First-principles data

Compound  Space group  Case  Theory  Remark  Result
Co  P63/mmc, #194  (0001) equi-biaxial tensile straining with free Poisson relaxation perpendicular to the plane  PBEsol  -  in-plane Cauchy stress (σ1 + σ2)/2 under 0.8% biaxial strain 4.05 GPa; in-plane Cauchy stress (σ1 + σ2)/2 under 2% biaxial strain 9.46 GPa; in-plane Cauchy stress (σ1 + σ2)/2 under 4% biaxial strain 16.8 GPa; in-plane Cauchy stress (σ1 + σ2)/2 under 6% biaxial strain 22.2 GPa; in-plane Cauchy stress (σ1 + σ2)/2 under 8% biaxial strain 25.7 GPa; in-plane Cauchy stress (σ1 + σ2)/2 under 10% biaxial strain 27.5 GPa
NbN  Fm-3m, #225  (111) equi-biaxial tensile straining with free Poisson relaxation perpendicular to the plane  PBEsol  in r2SCAN the structure is unstable, or nearly so, even before it's strained  in-plane Cauchy stress (σ1 + σ2)/2 under 12% biaxial strain 35.7 GPa; in-plane Cauchy stress (σ1 + σ2)/2 under 13% biaxial strain 36.2 GPa; in-plane Cauchy stress (σ1 + σ2)/2 under 14% biaxial strain 35.9 GPa; in-plane Cauchy stress (σ1 + σ2)/2 under 16% biaxial strain 23.7 GPa